Simulation summary

Formula; Case; Theory; Remark; 0 K thermochemical limit for the reaction [eV]
the gas-phase dissociative electron attachment e⁻ + Al(iPr)3 → Al(iPr)2⁻ + iPr; -; B2GP-PLYP-D3(BJ)//ωB97X-D3(BJ); not checked against measurements; 1.98
the gas-phase dissociative ionization e⁻ + GaMe(OH)2 → GaMe(OH) + OH⁺ + 2 e⁻; -; PBE0-D3(BJ)//ωB97X-D3(BJ); not checked against measurements; 17.27
gas-phase dissociative ionization e⁻ + Nb(NtBu)(OH)3 → Nb(NtBu)(OH)2 + OH⁺ + 2 e⁻; -; B2GP-PLYP-D3(BJ)//ωB97X-D3(BJ); not checked against measurements; 18.02
gas-phase ion-pair formation e⁻ + styrene → C8H7⁺ (SMILES [CH]=Cc1ccccc1) (rearranged) + H⁻ + e⁻; -; r2SCAN-D4//ωB97X-D3(BJ); not checked against measurements; 10.21
reaction SeH(SiH3)(g) + e⁻ → SeH⁻(g) + SiH3⁺(g) + e⁻; -; r2SCAN-D4//ωB97X-D3(BJ); not checked against measurements; 9.33
gas-phase dissociative electron attachment e⁻ + SnH2Me → SnHMe + H⁻; -; r2SCAN-D4//ωB97X-D3(BJ); not checked against measurements; 1.43
gas-phase dissociative electron attachment e⁻ + HfCp(OMe)3 → HfCp(OMe)2⁻ + OCH3; -; PBE0-D3(BJ)//ωB97X-D3(BJ); not checked against measurements; 4.64
gas-phase dissociative electron attachment e⁻ + SiMe2F2 → SiMe2F + F⁻; -; PBE0-D3(BJ)//ωB97X-D3(BJ); not checked against measurements; 3.53
gas-phase dissociative electron attachment e⁻ + ZnMe(OMe) → Zn(OMe)⁻ + CH3; -; B2GP-PLYP-D3(BJ)//ωB97X-D3(BJ); not checked against measurements; 1.53
gas-phase dissociative ionization e⁻ + n-C3F7OCF=CF2 → CF2CFOCF2CF2⁺ (rearranged) + CF3 + 2 e⁻; parent molecule: perfluoro(propyl vinyl ether); B2GP-PLYP-D3(BJ)//ωB97X-D3(BJ); this method's mean absolute error is over its lab check's limit; 11.99
gas-phase dissociative electron attachment e⁻ + InF3(SMe2) → InF2(SMe2) + F⁻; -; ωB97M-V//ωB97X-D3(BJ); not checked against measurements; 1.37
gas-phase dissociative electron attachment e⁻ + RhMe → Rh + CH3⁻; -; CCSD(T)//ωB97X-D3(BJ); "not checked against measurements; a ground state's spin is unsure; an atom's spin-orbit lowering may be too small"; 2.31